Calculated properties

a-Ga2O3, O atom (bonded to 3 Ga; 3.69 Å from the defect) at interstitial H (charge +1; as a hydroxyl; nearest metals Ga at 2.3 Å, Ga at 2.3 Å, Ga at 2.8 Å, Ga at 2.8 Å and Ga at 3.2 Å) by HSE06 on r2SCAN geometries (remark: such values missed their lab check; a learned potential made the glass) => ¹⁷O quadrupolar coupling constant C_Q 4.89 MHz
amorphous In-Ga-Zn oxide (In:Ga:Zn = 4:1:1), O atom (bonded to 4 In; 2.91 Å from the defect) at interstitial H (charge -1; as a hydroxyl; nearest metals Zn at 2.2 Å, In at 2.4 Å, In at 2.6 Å, Ga at 2.7 Å and Zn at 3.2 Å) by LAK on r2SCAN geometries (remark: such values missed their lab check; a learned potential made the glass; the structure isn't a minimum in HSE06; metals trap two of the electrons, and in HSE06 such forms are almost never as stable as charge +1; includes a lasting rearrangement of the glass) => ¹⁷O quadrupolar coupling constant C_Q -2.01 MHz